Computed values

Formula; Space group; System; Theory; Remark; Result
Ba2ZnSn; Fm-3m; Sr substituting for Ba, 1 in 16; DFT-HSE06; doubtful; calculated highest occupied to lowest unoccupied eigenvalue gap 0.197 eV
Li2PbMnCl6; R-3, #148; -; DFT-r2SCAN; -; total magnetic moment per atom 0.50 Bohr magnetons per atom
In2GaP2As; I-4m2, #119; -; DFT-PBEsol; -; ΔH_f -0.23 eV/atom
YScSi(001); I4/mmm, #139; 7.6 Å film; DFT-r2SCAN; -; calculated bandgap 0.00 eV